Q: What does r²SCAN give for ZnO (wurtzite), Sr content 4.17% of cation sites (stress-free, one quasi-random Zn46Sr2O48 cell) (remark: the same calculation in r2SCAN+rVV10 missed its lab check)?
A: The optical permittivity perpendicular to c is 4.28 and the optical permittivity along c is 4.33.

Q: What does r²SCAN give for wurtzite Al0.75Sc0.25N:Zn (18.8% of cation sites) with compensating N vacancies (6.25% of N sites) (stress-free, one quasi-random Al27Sc12Zn9N45 cell) (remark: the same calculation in r2SCAN+rVV10 missed its lab check)?
A: The optical permittivity perpendicular to c is 5.04 and the optical permittivity along c is 5.37.

Task: estimate the PBEsol result for GaN (wurtzite, P6_3mc) ((0001) film at +1% biaxial strain) (remark: the same calculation in r2SCAN+rVV10 missed its lab check).
Answer: optical permittivity perpendicular to c 5.95 and optical permittivity along c 6.05

Q: What does r²SCAN+rVV10 give for GaN (wurtzite), In content 8.33% of cation sites ((0001) film at -2% biaxial strain, one quasi-random Ga44In4N48 cell) (remark: this method missed its lab check)?
A: The optical permittivity perpendicular to c is 5.39 and the optical permittivity along c is 5.73.

Task: estimate the r²SCAN result for wurtzite Al0.67Sc0.33N with Y on 8.33% of the cation sites ((0001) film at -3% biaxial strain, one quasi-random Al28Sc16Y4N48 cell) (remark: the same calculation in r2SCAN+rVV10 missed its lab check).
Answer: optical permittivity perpendicular to c 5.19 and optical permittivity along c 5.32

Task: estimate the r²SCAN+rVV10 result for Al0.83Sc0.17N (wurtzite), In content 8.33% of cation sites (stress-free, one quasi-random Al36Sc8In4N48 cell) (remark: this method missed its lab check).
Answer: optical permittivity perpendicular to c 4.78 and optical permittivity along c 5.00

Task: estimate the r²SCAN result for wurtzite AlN with Zn on 16.7% of the cation sites and Hf on 16.7% of the cation sites ((0001) film at +2% biaxial strain, one quasi-random Al32Zn8Hf8N48 cell) (remark: the same calculation in r2SCAN+rVV10 missed its lab check).
Answer: optical permittivity perpendicular to c 5.06 and optical permittivity along c 5.29

Q: What does r²SCAN give for GaN (wurtzite), Y content 16.7% of cation sites ((0001) film at -2% biaxial strain, one quasi-random Ga40Y8N48 cell) (remark: the same calculation in r2SCAN+rVV10 missed its lab check)?
A: The optical permittivity perpendicular to c is 5.64 and the optical permittivity along c is 5.86.

Task: estimate the LDA result for ZnO (wurtzite), Cd content 25% of cation sites ((0001) film at +3% biaxial strain, one quasi-random Zn36Cd12O48 cell) (remark: the same calculation in r2SCAN+rVV10 missed its lab check; the gap is narrow, which makes responses unsure).
Answer: optical permittivity perpendicular to c 6.40 and optical permittivity along c 6.00

Q: What does PBEsol give for wurtzite AlN with Ca on 4.17% of the cation sites and Ti on 4.17% of the cation sites (stress-free, one quasi-random Al44Ca2Ti2N48 cell) (remark: the same calculation in r2SCAN+rVV10 missed its lab check)?
A: The optical permittivity perpendicular to c is 4.82 and the optical permittivity along c is 5.08.

Task: estimate the r²SCAN+rVV10 result for AlN (wurtzite), La content 4.17% of cation sites (stress-free, one quasi-random Al46La2N48 cell) (remark: this method missed its lab check).
Answer: optical permittivity perpendicular to c 4.44 and optical permittivity along c 4.60

Q: What does r²SCAN+rVV10 give for wurtzite AlN alloyed with Zn and Ti at 16.7% and 16.7% of the cation sites, respectively ((0001) film at -1% biaxial strain, one quasi-random Al32Zn8Ti8N48 cell) (remark: this method missed its lab check)?
A: The optical permittivity perpendicular to c is 5.28 and the optical permittivity along c is 5.58.

Task: estimate the PBEsol result for wurtzite GaN with Zn on 8.33% of the cation sites and Zr on 8.33% of the cation sites ((0001) film at -2% biaxial strain, one quasi-random Ga40Zn4Zr4N48 cell) (remark: the same calculation in r2SCAN+rVV10 missed its lab check).
Answer: optical permittivity perpendicular to c 6.17 and optical permittivity along c 6.56

Task: estimate the HSE06 result for wurtzite GaN with Li on 8.33% of the cation sites and Ta on 8.33% of the cation sites (stress-free, one quasi-random Ga40Li4Ta4N48 cell) (remark: the same calculation in r2SCAN+rVV10 missed its lab check).
Answer: optical permittivity perpendicular to c 5.34 and optical permittivity along c 5.58

Task: estimate the r²SCAN result for AlN (wurtzite), La content 16.7% of cation sites ((0001) film at +2% biaxial strain, one quasi-random Al40La8N48 cell) (remark: the same calculation in r2SCAN+rVV10 missed its lab check).
Answer: optical permittivity perpendicular to c 5.13 and optical permittivity along c 5.20

Task: estimate the PBEsol result for wurtzite Zn0.67Mg0.33O with La on 12.5% of the cation sites and compensating vacancies on 6.25% of the cation sites (stress-free, one quasi-random Zn23Mg16La6O48 cell) (remark: the same calculation in r2SCAN+rVV10 missed its lab check).
Answer: optical permittivity perpendicular to c 4.07 and optical permittivity along c 4.12